| Crystal | Space group | Theory | Volume-normalised absorption cross-section of a small spherical particle in water over 400–700 nm [μm²/μm³] | Volume-normalised absorption cross-section of a small spherical particle in water over 700–1350 nm [μm²/μm³] |
|---|---|---|---|---|
| intermetallic NiGa2Al6 | Immm | DFT (r2SCAN) | 5.4 | 5.7 |